Simulation summary

Task: estimate the r2SCAN meta-GGA result for Ba2CaMoO6 in I4/m.
Answer: enthalpy of formation -3.0 eV atom⁻¹